Calculations on Ti on the Al site at the coincidence interface between RuAl(110) and N-terminated TiN(111) (substituting on the most compressed Al site, one solute atom per 1.64 nm², matched at 13:21 surface cells, rotated by 11.3°, TiN strained by 1.7% and -1.2%) with r²SCAN (remark: not checked against measurements; an idealized interface, with no sites tried inside the TiN) yield a segregation energy from a substitutional site in bulk RuAl (negative if bound) of -0.76 eV.